DD-PBE0 on HSE06 geometries gives Al on Hf's site next to Ta on Hf's site in monoclinic HfO2 [P21/c] (charge -1, spin 1/2, about C1 symmetry, nucleus: Hf with 7 O at 2.05 to 2.29 Å, 3.24 Å from the atom with the most spin) (remark: hardly checked against measurements for such a metal; the isotropic part lacks core polarization) a Hf-177 isotropic HFCC of -8.69 MHz and an axial part (A∥ − A$_{iso}$)/2 of the ¹⁷⁷Hf hyperfine tensor of 0.97 MHz.